Simulation summary

SnSe5 (space group C2/m)
functional: r2SCAN+rVV10
incompressibility: 33 GPa

LiRh (space group No. 221)
functional: r²SCAN
incompressibility: 109 GPa